Computed values

## Na2HfI6 [#148]
r²SCAN+D3(BJ) results
directional harmonic mean hole mass ⟨1/m_h*⟩⁻¹: 0.653 m0

## TiCl2 [#42], 2D sheet, 1-layer slab
LDA results
ionization potential: 4.42 eV

## Sr2SnO4 [#138]
r2SCAN results
a: 5.781 Å
c-axis lattice parameter: 12.54 Å

## V2CuGa [#11]
LDA results
remark: doubtful: it includes the strain energy of another functional's geometry
ΔH_f: -0.10 eV per atom

## CdZn2STe2 [#21], neutral Cd antisite on the Zn site, 24-atom host supercell
LC-ωPBE results
calculated width of the largest electronic gap close to E_F: 5.120 eV
calculated energy of the lowest unoccupied state relative to the highest occupied state: 5.120 eV

## CuHg3Co4S8 [#166]
PET-OMat-S (machine-learned potential) results
G_H: 23.74 GPa
VRH-averaged elastic modulus E: 64.46 GPa
c11: 114.4 GPa
c12: 46.16 GPa
c13: 46.09 GPa
c33: 188.0 GPa

## Cu2CdSnSeTe3 [#8]
r2SCAN results
calculated width of the largest electronic gap close to E_F: 0.481 eV
calculated energy of the lowest unoccupied state relative to the highest occupied state: 0.122 eV

## Ti5Se4 [#87], substitutional La impurity at the Ti site (7-fold site), dopant: La, 20%
BEEF-vdW results
DOS near E_F (about ±0.4 eV): 0.959 states/eV per atom